DFT results

CaSnSeS in #25, hole carriers by r2SCAN with spin–orbit coupling (remark: The undoped crystal's own electrons and holes change the coefficient by 10 μV/K or more up to 10¹⁸ per cm³ at 300 K, up to 10¹⁹ at 600 K and up to 10¹⁹ at 900 K, and the second set's often at heavier doping and lower temperature too. Those values hang on the gap, and on giving electrons and holes the same relaxation time. r2SCAN usually makes a gap too narrow. HSE06 gives these bands a gap of 0.13 eV) -> highest power factor over relaxation time (300 K) 3.6 ×10¹⁰ W/(m K² s), highest power factor over relaxation time (600 K) 17 ×10¹⁰ W/(m K² s), highest power factor over relaxation time (900 K) 39 ×10¹⁰ W/(m K² s)